Simulation summary

We ran HSE06-D3(BJ)//r²SCAN+rVV10 on the reaction N-H* + MgCp2 → N-Mg(C5H5)* + CpH (first ligand exchange) on 2×1-reconstructed silicon (100) surface with each dimer capped by one NH2 and one H, every NH2 at the same end along the row (calculated in a cell of 1.18 square nanometers) (remark: not checked against measurements; a ligand has slipped in that state) and found that its adsorption energy before reaction (negative if bound) is -1.07 eV.

We ran r²SCAN+rVV10//rev-vdW-DF2 on C2H2* on Hf/N-terminated HfN(100) (remark: the same calculation in rev-vdW-DF2 missed its lab check on binding energies; the program warned about an electronic state) and found that its harmonic free energy of adsorption at 10 Pa (200 °C) is -1.08 eV, its harmonic free energy of adsorption at 10 Pa (300 °C) is -0.84 eV and its harmonic free energy of adsorption at 10 Pa (400 °C) is -0.59 eV.

We ran rev-vdW-DF2 on the (102) facet of tetragonal MoSi2 (I4/mmm) (outer planes as cut: Si/Mo/Si/Si at depths of 0.0/0.4/0.9/1.2 Å, axes: 3.2 × 3.2 × 7.9 Å) (remark: not checked against measurements) and found that its surface energy is 2.50 J/m².

When the reaction TaBr* → Ta* + Br* on N-terminated ε-TaN(10-11) is calculated with r²SCAN+rVV10//rev-vdW-DF2 (remark: the same calculation in rev-vdW-DF2 missed its lab check), the activation barrier from the adsorbed reactant is 0.61 eV.

When gaseous B(CF3)⁻ (doublet, anion of: (trifluoromethyl)boron) is calculated with ωB97X-D3(BJ), the B-C distance is 1.637 Å.

When the gas-phase dissociative ionization e⁻ + Ta(NMe2)4 → Ta(NMe2)3⁺ + NMe2 + 2 e⁻ is calculated with r²SCAN-D4//ωB97X-D3(BJ) (remark: not checked against measurements), the thermochemical threshold energy at 0 K is 8.20 eV.

We ran scalar-relativistic r²SCAN on an isolated V⁰–Mn⁰ atom pair (lowest-energy state found, μ > 0 for Mn(δ+) polarity) and found that its dipole moment (0.5 Å apart) is -0.84 D, its dipole moment (0.6 Å apart) is 0.87 D, its dipole moment (0.7 Å apart) is -0.51 D, its dipole moment (0.8 Å apart) is -1.07 D, its dipole moment (0.9 Å apart) is -1.24 D and its dipole moment (1 Å apart) is -1.22 D.

When gaseous NiCl2(AsH3) is calculated with PBE0-D3(BJ), the Ni-Cl distance (centre to ligand) is 2.111 Å, the Ni-As distance (centre to ligand) is 2.432 Å, the intrinsic atomic orbital charge on the central Ni is 1.07 e and the Bader charge on the central Ni is 0.97 e.

When the reaction WOF4(g) + 5 SiH2Cl2(g) → WSi2(s) + 2 SiF2(g) + SiO(g) + 10 HCl(g) is calculated with rev-vdW-DF2 (remark: this method missed its lab check, putting depositions too far uphill), the electronic reaction energy is 7.79 eV, the reaction free energy with each gas at 1 bar (200 °C) is 3.10 eV, the reaction free energy with each gas at 1 bar (300 °C) is 2.19 eV and the reaction free energy with each gas at 1 bar (400 °C) is 1.28 eV.

When S trapped at a vacancy of Ti in TiSi2 (Fddd) (S next to 4 Ti and 6 Si, one Si atom moved from its own site to a site of Ti) is calculated with r2SCAN (remark: rough, from a coarse k-mesh), the relaxation volume is 3.2 Å³.

When filled skutterudite BaOs4Sb12 (structure optimized with r2SCAN) is calculated with HSE06 + Boltzmann transport with a constant relaxation time (remark: the same calculation in r2SCAN missed its lab check on Hall coefficients for a constant mean free path), the ordinary weak-field Hall coefficient at 295 K (negative if electron-like) is 4.62 ×10⁻¹⁰ m³/C.

When ZrCu2P2 (P-3m1) (r2SCAN structure) is calculated with PBEsol, the mean Fermi velocity is 6.28 ×10⁵ m/s.

We ran DD-RSH-CAM on substitutional vanadium on the Cd site in zinc-blende CdTe (F-43m) and found that its distance from the V atom to its nearest neighbour, Te (charge +1) is 2.70 Å, its displacement of the V atom from the lattice site (charge +1) is 0.06 Å, its distance from the V atom to its nearest neighbour, Te (charge 0) is 2.79 Å and its displacement of the V atom from the lattice site (charge 0) is 0.12 Å.

When RhCl(CO)2* + H* -> Rh(CO)2* + HCl* on Al/Rh-terminated RhAl (110) is calculated with RPBE//rev-vdW-DF2 (remark: only an estimate, as no saddle converged), the activation barrier from the separately adsorbed reactants is 1.42 eV.

We ran LC-ωPBE-D3(BJ)/SMD//B3LYP-D4 with no outer waters on the aqueous conversion of [W(OH)4(H2O)2] (distorted octahedral, triplet) to [W(OH)4(H2O)] (trigonal bipyramidal, triplet) (balanced by liquid water) (remark: not checked against measurements) and found that its standard Gibbs energy change at 25 °C is 5.4 kJ/mol.

When Pd lattice-matched in-plane to an Rh(111) substrate is calculated with r²SCAN+rVV10 (remark: this method missed its lab check on wetting; the slab's magnetism may be an artefact; this method wrongly makes the bulk metal magnetic), the energy per atom to add monolayer 1 from the unstrained bulk metal (negative if it wets) is -0.24 eV, the energy per atom to add monolayer 2 from the unstrained bulk metal is 0.02 eV, the energy per atom to add monolayer 3 from the unstrained bulk metal is 0.04 eV and the change in surface energy from the first monolayer, against the bulk metal is -0.62 J/m².

We ran HSE06 on r²SCAN geometries on c-Ge (Fd-3m) at a substitutional Te doping level of 8.1×10²⁰ cm⁻³ (atomic fraction 1.85%) (periodic arrangement of neutral dopant atoms, undoped bulk r2SCAN cell dimensions, without spin-orbit coupling, E_CBM evaluated at L) (remark: not checked against measurements; the band edge that is followed isn't the host's outermost in this method) and found that its calculated band gap of the undoped host is 0.752 eV.

When Sr:ZrO2 in the antipolar Pbca phase, 3.12 cation% Sr, with compensating V_O on 1.56% of O sites (in-plane lattice fixed to the polar phase's (111) plane at +3% biaxial strain, most stable orientation of this phase, one Zr31SrO63 special quasirandom structure) is calculated with LDA (remark: not checked against measurements), the shortest edge of the pseudocubic cell is 5.078 Å, the middle edge of the pseudocubic cell is 5.111 Å and the longest edge of the pseudocubic cell is 5.284 Å.

When SiF4 on the bare surface of amorphous InGaZnO4 (non-dissociative adsorption, θ = 0.86 nm⁻²) is calculated with r²SCAN+rVV10 (remark: one small patch, and a learned potential made the glass), the net Bader charge on the adsorbate is 0.01 e and the vacuum level shift on adsorption is 0.50 eV.

When substitutional B at a Si dangling-bond site back-bonded to three N atoms near the SiO2/Si3N4 interface (within non-crystalline Si3N4, 6.8 Å from interface no. 1) is calculated with HSE06 (remark: one site in one model; a metastable level; this method missed its lab check), the transition level above valence band of amorphous Si3N4 (0/-1) is 3.44 eV and the transition level above valence band of amorphous Si3N4 (-1/-2) is 2.61 eV.

When a Ga atom (bonded to 4 O; 3.31 Å from the defect) at an O vacancy (charge +2; the missing O was bonded to 2 Ga and 1 Zn; nearest metals Zn at 2.0 Å, Ga at 2.2 Å, Ga at 2.3 Å, Ga at 2.5 Å and Ga at 3.3 Å) in a-In–Ga–Zn–O with cation ratio In:Ga:Zn = 2:1:1 is calculated with r2SCAN (remark: such values missed their lab check; a learned potential made the glass), the quadrupole coupling C_Q of ⁷¹Ga is 11.5 MHz and the field-gradient asymmetry η is 0.59.

When ZnO:Y (P63mc, [Y] = 2.6×10²¹ cm⁻³, 6.25% of Zn sites) (neutral dopants on a regular lattice, r2SCAN cell of the dopant-free crystal, SOC off) is calculated with HSE06 on r²SCAN geometries (remark: not checked against measurements), the Fermi level above the conduction band edge (undoped host with as many electrons in jellium) is 1.854 eV.

When the reaction Si-N + HBr → Si-Br + H-N of one molecule with one Si-N bond in amorphous hydrogenated silicon nitride (SiN:H) with 20 atomic percent hydrogen (simulation cell Si44N62H26) (one 1.74 Å bond, chosen for its low-lying saddle point, between the attacked Si (bonded to 4 N) and the leaving N (bonded to 1 H and 2 Si, at 115° and 124° to the bond)) is calculated with PBE0-D3(BJ) on r²SCAN+rVV10 geometries (remark: the glass is a bond-switching model; the molecule falls apart with no barrier; the attacked bond doesn't fully break), the calculated gap of the cell at Γ (in the product) is 5.61 eV.

We ran harmonic transition-state theory on optB88-vdW//rev-vdW-DF2 on the reaction W((CH3)3CN)2(N(CH3)2)* → W((CH3)3CN)(N(CH3)2)* + (CH3)3CN* on W(110) (remark: the same calculation in rev-vdW-DF2 missed its lab check on barriers) and found that its log10 of the forward rate constant in s⁻¹ (200 °C) is 1.4, its log10 of the forward rate constant in s⁻¹ (300 °C) is 3.3, its log10 of the forward rate constant in s⁻¹ (400 °C) is 4.7 and its log10 of the backward rate constant in s⁻¹ (300 °C, per site at unit coverages) is -8.0.

We ran r²SCAN-D4//ωB97X-D3(BJ) on dissociative ionization of gaseous RuH2(PF3)3 by electron impact to give RuH2(PF3)2 + PF3⁺ + 2 e⁻ (remark: not checked against measurements) and found that its thermochemical threshold energy at 0 K is 12.96 eV.

We ran r2SCAN on a Zn atom (bonded to 4 O at 1.93 to 2.02 Å) in a-In–Ga–Zn–O with cation ratio In:Ga:Zn = 5:1:6 (undefected host, quenched structure no. 2) (remark: such values missed their lab check; a learned potential made the glass) and found that its quadrupole coupling C_Q of ⁶⁷Zn is 18.5 MHz and its field-gradient asymmetry η is 0.32.

We ran HSE06 + transition-state theory with a kT/h prefactor on near-interface regular oxygen atom, a-Al2O3 on a-In3GaZn2O8 (5.2 Å into the amorphous Al2O3 from interface 1, total charge +1, reaction: O-H → H on another O, sought towards the channel's middle) (remark: one path at one site in one model; not checked against measurements) and found that its log10 of the zero-point-corrected forward rate per second (at 125 °C) is 8.3, its log10 of the zero-point-corrected forward rate per second (at 400 °C) is 10.4, its log10 of the zero-point-corrected reverse rate per second (at 125 °C) is 5.7 and its log10 of the zero-point-corrected reverse rate per second (at 400 °C) is 8.9.

We ran RPBE//r²SCAN+rVV10 on the removal of one surface atom as HfBr4(g) on m-HfO2(-111), clean before modification, with 6.9 O nm⁻² converted to 2 Br each (simulation cell with a 1.31 nm² cross-section parallel to the surface) (remark: not checked against measurements; a rebuilt layer, which a real surface needn't reach; an upper bound) and found that its removal energy (at the easiest site found, with any ligands taken from the surface) is -1.53 eV.

When O-vacancy defect near the interface between GeO2 and Ge(001) (within a-GeO2, 3.5 Å beyond interface 2, first shell of 2 Ge) is calculated with HSE06 (remark: one site in one model; one charge is only metastable; this method missed its lab check; includes rebonding), the vertical level above valence band of Ge (charge +1 to 0) is 0.92 eV, the relaxation energy after the vertical transition (charge +1 to 0) is 1.88 eV and the mass-weighted displacement ΔQ between the charge states (+1/0) is 25.1 amu^½ Å.

When the reaction O-H* + Ru(EtCp)2 → O-Ru(EtCp)* + EtCpH (Ru(EtCp)2 = bis(ethylcyclopentadienyl)ruthenium) at a full inhibitor layer of benzotriazole (bound by benzotriazole + OH* → C6H4N3* + H2O; 2.1 per nm²), less one molecule per cell, on amorphous SiO2 with 4.1 OH/nm² (cell footprint 1.45 nm²) is calculated with HSE06-D3(BJ)//r²SCAN+rVV10 (remark: not checked against measurements; one patch of a glass that a learned potential made; the reference layer relaxed to a lower form; the slab has a lower form), the transition-state energy (relative to the separated reactants) is 0.93 eV, the activation barrier (from the adsorbed state) is 1.87 eV, the reaction energy (from the separated reactants to the adsorbed products) is 0.42 eV and the reaction energy (from the separated reactants to the separated products) is 1.62 eV.

We ran rev-vdW-DF2//r²SCAN+rVV10 on HfCl4 adsorbed on a full inhibitor layer of aniline (bound by aniline → aniline*; 1.8 per nm²) on clean (111) surface of platinum (cell footprint 1.67 nm²) (remark: not checked against measurements; it binds more strongly between the inhibitors) and found that its molecular adsorption energy (negative if bound) is -1.12 eV.

We ran r2SCAN on one impact of a neutral 25 eV Ar atom on rearranged a-Si3N4 slab with NH2 and NH species (incident along the normal, aimed at a point 0.1 Å from the middle of the widest gap between the top atoms, on a line that passes 1.87 Å from H 2.1 Å below the top and 0.54 Å from N 3.1 Å below the top, slab at 0 K, at the moment of the greatest force on the projectile) (remark: not checked against measurements; one trajectory, not a mean; a learned potential made the glass) and found that its potential energy (relative to the slab at rest and the projectile far away) is 9.30 eV.